Calculations on the V_O+H complex in a-SnZnO with Sn:Zn = 2:1 (Fermi level at the conduction band minimum, against ½O2 and ½H2) with HSE06 (remark: a learned potential made the glass; not checked against measurements) yield a standard deviation of the defect formation energy across sites (q = +1) of 0.38 eV.

Calculations on interstitial H in amorphous In-Sb oxide (In:Sb = 5:1) (Fermi level at the conduction band minimum, against ½H2) with r2SCAN (remark: a learned potential made the glass; not checked against measurements) yield a standard deviation of the defect formation energy across sites (q = +1) of 0.25 eV and a standard deviation of the formation energy over sites in charge state -1 (only hydride configurations counted for charge -1) of 0.19 eV.

Calculations on oxygen vacancy in amorphous indium–tin–zinc oxide (In:Sn:Zn atomic ratio 1:1:1) (Fermi level at the conduction band minimum, against ½O2) with HISS (remark: a learned potential made the glass; not checked against measurements) yield a standard deviation of the defect formation energy across sites (q = +2) of 0.86 eV.